First-principles data

Ba<sub>3</sub>S<sub>2</sub>Te (P-3m1), cell parameters taken from Pb<sub>3</sub>S<sub>2</sub>Te by r2SCANh → calculated E<sub>g</sub> (direct) 1.969 eV
CsMg2Cd2As3 (Pmmm) by HSEsol → calculated E<sub>g</sub> (direct) 1.234 eV